Simulation summary

* aqueous Si-Si bond oxidation with H2O2 as the oxidant in the Si(OH)3-Si(SiH3)(GeH3)2 cluster used to model SiGe, 3 further explicit waters, etchant at 1 mol/L, multistep oxidation: ωB97M-V/SMD//B3LYP-D4 (remark: this method missed its lab check; the change with temperature is unreliable) free energy of activation ΔG_act (80 °C, max. rise from reactants or any prior minimum) 107.6 kJ/mol, lg(k/s⁻¹) per bond from Eyring theory at 80 °C and c(etchant) = 1 mol/L -3.0
* the reaction Ru(C2H4)Cp(CO)2* → RuCp(CO)2* + C2H4* on Ru(0001): r²SCAN+rVV10//rev-vdW-DF2 (remark: the same calculation in rev-vdW-DF2 missed its lab check; a ligand is bound by another atom than usual; an adsorbate's ring lies on the surface, and has nearly left its metal; the path may rise further; only an estimate, as no saddle converged) forward barrier Ea,fwd, referenced to the adsorbed reactant 0.53 eV
* reaction CoCl2* + Si* -> CoCl* + SiCl* on silicon-terminated CoSi2(111) precovered with 16.1 Si/nm², 1.12 nm² cell: optB88-vdW//rev-vdW-DF2 (remark: the same calculation in rev-vdW-DF2 missed its lab check on clean surfaces' barriers; the barrier may be too low, as DFT didn't follow the whole path; DFT didn't follow the whole path) reverse activation energy relative to the separately adsorbed products 0.30 eV
* Cu on In's site with added H near the interface of amorphous HfO2 on amorphous In2O3, 3.2 Å into the amorphous In2O3 from interface 1: r²SCAN (remark: one site in one model; its depth differs with its charge; this method missed its lab check) O-H bond length, charge state +3 0.981 Å, harmonic O-H stretching-mode wavenumber (q = +3) 3394 1/cm, anharmonic O-H stretch wavenumber, charge state +3 3106 1/cm, harmonic O–D stretching frequency, charge state +3 2471 1/cm, anharmonic O-D stretching frequency, charge state +3 2319 1/cm
* c-Si, S–vacancy pair (S_Si–V_Si), in its lowest form at each charge: HSE06 (remark: the spin is unsure; it may have changed its form; a charge isn't stable at this strain) thermodynamic transition level 0/-1 above the valence band edge for -2% biaxial strain on (001), in the most stable defect orientation 1.089 eV, thermodynamic transition level (0/-1) relative to the valence band maximum, uniaxial stress along [110] giving -1% strain, energetically preferred orientation 1.060 eV
* clean W(110), band of the C-O stretch of O bonded to C and W (mixed with the umbrella of CH3 bonded to C; the lower in wavenumber of 2 such; 2 modes per cell) at the reacting site after the step Ru(dmbd)(CO)3 → Ru(dmbd)(CO)2* + CO* (dmbd = 2,3-dimethylbutadiene), 1.1 nm² cell: r²SCAN+rVV10 (remark: the product may have lower forms) mean length of the bonds involved in the stretch 1.263 Å, axial component of the bond's Cartesian interatomic force constant 42.4 eV/Å², weight of the assigned motion in the band 49 %
* cubic TiC (No. 225), vacancy-mediated migration of Pd, on C's site, paired with a vacancy of C, rich limits set by the pure elements or spontaneous vacancies, ignoring other compounds: optB86b-vdW on r²SCAN geometries (remark: the same calculation in r2SCAN missed its lab check; diffusion in real samples may be far faster) activation energy of diffusion with equilibrium vacancies, Ti-rich 2.58 eV, activation energy of diffusion with equilibrium vacancies, C-rich 3.45 eV
* surface reaction SiH2Cl2(ads) → SiH2Cl(ads) + Cl(ads) on Co/Si-terminated CoSi(100) initially covered with CO at 3.4 per nm², 1.17 nm² cell: harmonic transition-state theory on RPBE//rev-vdW-DF2 (remark: the barrier may be too high, as the path starts above the reactants' lowest state) log10 k_fwd (s⁻¹) at 200 °C 4.9, log10 k_fwd (s⁻¹) at 300 °C 6.3, log10 k_fwd (s⁻¹) at 400 °C 7.3, log10 kb (s⁻¹ per site, unit coverages) at 300 °C 5.3, log10 of the reactive sticking probability at 300 °C, assuming no blocking by the layer -5.0
* ferroelectric orthorhombic HfO2, Ti–vacancy complex (Ti_Hf–V_O), charge -2, spin 1, on the O site with 4 Hf at a mean 2.18 Å, about C1 symmetry, nucleus: Hf with 6 O at 2.03 to 2.23 Å, 3.72 Å from the atom with the most spin: PBEsol on HSE06 geometries (remark: hardly checked against measurements for such a metal; the electron may be partly the host's own; the isotropic part lacks core polarization) ¹⁷⁷Hf isotropic hyperfine parameter a_iso 7.20 MHz, axial part (A∥ − A_iso)/2 of the ¹⁷⁷Hf hyperfine tensor 0.90 MHz
* Nb4N3 (I4/mmm), O migration by the interstitial mechanism, at rest O takes a site of N and pushes that atom out, in the fastest direction, within the (001) plane, under 1 bar of O2, as if the solution stayed dilute and no compound formed: RPBE + harmonic transition-state theory on rescaled r²SCAN geometries and vibrations (remark: not checked against measurements; the lowest interstitial has a host atom off its site, which may take a high barrier to reach; in the undisturbed crystal it would dissolve less, bind to vacancies more strongly and perhaps move faster; one saddle of the network is mostly a move of host atoms, with an assumed prefactor; a lower path may have been missed; reaching this path from the most stable site may cost more; beyond the dilute limit, so only a formal value) common logarithm of the permeability coefficient in atoms per metre per second at 100 °C 2.4, common logarithm of the permeability coefficient in atoms per metre per second at 400 °C 9.3, common logarithm of the permeability coefficient in atoms per metre per second at 800 °C 12.6
* Si0.5Ge0.5(100)-(2×1), with one Cl on each dimer atom, etch step (*Ge)GeCl3 + *Si-Cl → *Ge-*Si + GeCl4(g), where the two that stay were already bonded before the step (GeCl4 leaving, with a neighbour's Cl; once the site has reacted with 2 HCl), at the Ge that starts bonded to Cl at 2.15, Cl at 2.15, Cl at 2.16 and Ge at 2.49 Å, whose 2.49 Å bond breaks, 1.22 nm² cell: r²SCAN+rVV10 (remark: includes the strain of a crowded layer; its k-points omit Γ, so the gap may be too wide; one random arrangement of the alloy) vacuum-aligned HOMO level of the starting slab -6.39 eV, E_LUMO − E_vac of the slab before reaction -4.73 eV
* atomic I adsorbed on Al/Cu-terminated θ-CuAl2(101): r²SCAN+rVV10//rev-vdW-DF2 (remark: the same calculation in rev-vdW-DF2 missed its lab check) adsorption energy (negative values indicate binding) -3.02 eV, formation energy relative to HI(g) and H2(g) -1.92 eV
* SiF2CH3 adsorbed on the Pt (111) facet: RPBE//rev-vdW-DF2 (remark: the same calculation in rev-vdW-DF2 missed its lab check) E_f (vs. CH4(g), SiH4(g), HF(g), H2(g)) -2.79 eV
* α-cristobalite SiO2(101) terminated by 4.9 non-geminal single silanol groups per nm², reaction Cr(CO)6 → Cr(CO)5* + CO (neutral ligand's displacement), 1.63 nm² cell: rev-vdW-DF2//r²SCAN+rVV10 (remark: not checked against measurements) reactant adsorption energy (negative if bound) -0.41 eV, reaction energy with both reactants and products at infinite separation 0.79 eV, E(separated products, best site found) − E(separated reactants) 0.75 eV, ΔE_rxn from the separated reactants to the adsorbed products, prior to desorption 0.65 eV, energy of desorption of the gaseous product 0.14 eV
* gaseous GeCl2(CO), name: carbonyldichlorogermanium: r²SCAN-D4//ωB97X-D3(BJ) (remark: not checked against measurements; another form is lower in this method) adiabatic electron affinity (optimised anion fragmented but still loosely held together) 1.50 eV, VDE (fragmented anion, loosely held together) 1.79 eV
* a-In–Ga–Zn–O with cation ratio In:Ga:Zn = 2:1:3, Zn atom (bonded to 4 O; 2.55 Å from the defect) at interstitial H (charge +1; as a hydroxyl; nearest metals Zn at 2.4 Å, Zn at 2.5 Å, Zn at 2.6 Å, Ga at 2.9 Å and Zn at 3.2 Å): HSE06 on r²SCAN geometries (remark: such values missed their lab check; a learned potential made the glass; includes a lasting rearrangement of the glass) ⁶⁷Zn C_Q 11.6 MHz
* vacancy-compensated Gd-doped Pca2₁ Hf0.25Zr0.75O2, Gd on 6.25% of cation sites and vacancies on 1.56% of O sites, stress-free, one quasi-random Zr23Hf7Gd2O63 cell, lowest unconstrained path found for polarization reversal in 32 formula units: PBEsol (remark: not checked against measurements) energy barrier for polarization reversal 31.9 meV per formula unit
* a-In–Ga–Zn–O with cation ratio In:Ga:Zn = 4:1:1, O atom (bonded to 1 In, 1 Ga and 1 Zn; 3.29 Å from the defect) at an O vacancy with one H 3.6 Å away (charge -1; as H on metal; the missing O was bonded to 2 In, 1 Ga and 1 Zn; the metals nearest to the vacant site are Zn at 1.8 Å, In at 1.8 Å, Zn at 2.5 Å, In at 2.7 Å and In at 3.5 Å): LAK on r²SCAN geometries (remark: such values missed their lab check; a learned potential made the glass; it may ionize in a larger cell; metals trap two of the electrons, and in HSE06 such forms are almost never as stable as charge +1) ¹⁷O NMR quadrupolar coupling parameter C_Q 5.48 MHz
* reaction Ru(C6H6)(chd)* → Ru(cyclo[CH2CHCHCHCHCH])(C6H6)* + H* on Al/Ru-terminated RuAl(110), chd: 1,3-cyclohexadiene: harmonic transition-state theory on rev-vdW-DF2 (remark: this method missed its lab check on barriers; the barrier may be too low, as DFT didn't follow the whole path) log10 k_fwd (s⁻¹) at 200 °C 7.5, log10 k_fwd (s⁻¹) at 300 °C 8.4, log10 k_fwd (s⁻¹) at 400 °C 9.0, log10 of the reactive sticking probability at 300 °C -0.1
* wurtzite GaN (No. 186), Al–Li complex (Al_Ga–Li_Ga), charge 0, spin 1, about C1 symmetry, nucleus: Ga with 4 N at 1.93 to 1.95 Å, 1.95 Å from the atom with the most spin, the lower in isotropic coupling's size of 2 such: DD-PBE0 on HSE06 geometries CQ(⁶⁹Ga) 12.6 MHz, Voronoi spin population of the atom -0.004 electrons
* CH3O adsorbed on Rh(111) precovered with 1.9 (EtCp) per nm², 1.57 nm² cell: rev-vdW-DF2 (remark: this method missed its lab check on clean surfaces) E_f [CH4(g)/H2O(g)/H2(g) reference] 1.00 eV
* bixbyite In2O3 (Ia-3), N on O's site next to a vacancy of In, charge 0, spin 1, on the In site with 6 O at a mean 2.19 Å, about C1 symmetry, nucleus: In with 5 O at 2.13 to 2.17 Å and 1 N at 2.50 Å, 2.5 Å from the atom with the most spin: DD-PBE0 on HSE06 geometries quadrupolar coupling constant CQ of ¹¹⁵In 198 MHz, Voronoi spin population of the atom 0.031 electrons
* a-In–Ga–Zn–O with cation ratio In:Ga:Zn = 3:2:1, In atom (bonded to 6 O; 3.97 Å from the defect) at an O vacancy (charge 0; the missing O was bonded to 2 In, 1 Ga and 1 Zn; nearest metals Zn at 1.5 Å, Ga at 1.7 Å, In at 2.2 Å, In at 2.7 Å and In at 3.2 Å): r²SCAN (remark: not checked against measurements; a learned potential made the glass; with the core hole its sign may differ) initial-state In 1s binding energy relative to the average for indium in the defect-free film 0.24 eV, initial-state In 1s core-level binding energy shift relative to the same atom in the defect-free structure 0.07 eV
* monolayer of NbOI2-type TaOBrI (Br and I on alternate bridges, with the metals paired across Br), relaxed from a polar start: r²SCAN (remark: not checked against measurements; it has no polar well) lattice parameter along the M–O–M chain direction 3.860 Å, repeat distance along the halogen-bridged axis 7.284 Å, thickness between the outermost atomic planes 4.23 Å, metal pairing distortion, long minus short metal–metal distance across the halide bridges 1.333 Å